First-principles data

post-aragonite calcium carbonate
functional: PBEsol
remark: doubtful
hole mass (harmonic mean over directions): 1.353 m_e

W2S3Se in Cm, +2.4% biaxial strain in the (100) plane
functional: r²SCAN+D3(BJ)
hole mass (harmonic mean over directions): 0.606 m_e
energy relative to the unstrained cell: 18.29 meV/atom
mean in-plane stress, positive in tension: 6.420 GPa

calcium orthogermanate in No. 139, pressurized to 16 GPa
functional: PBEsol
hole mass (harmonic mean over directions): 1.186 m_e

Hg3Pb4S6Se in No. 160
functional: PBEsol
hole mass (harmonic mean over directions): 0.776 m_e

BaO12Sr3Zr4 in No. 111, +1% biaxial strain parallel to (001), zero out-of-plane strain
functional: PBEsol
remark: doubtful
hole mass (harmonic mean over directions): 3.018 m_e

Mg3O6Y2 in No. 160
functional: PBEsol
remark: doubtful
hole mass (harmonic mean over directions): 2.142 m_e

2H-silver aluminate, shear strain of +4.5% between the [0001] and [11-20] directions
functional: PBEsol
remark: doubtful: two programs disagree under PBEsol
hole mass (harmonic mean over directions): 4.939 m_e

Ag4BrCl2I in No. 39
functional: GFN1-xTB (tight binding)
remark: doubtful
hole mass (harmonic mean over directions): 1.160 m_e